DFT results

WMo₂STe₃Se₂ (Cm), +3% biaxial strain parallel to (001), zero out-of-plane strain by r2SCAN+SOC -> theoretical band gap 0.60 eV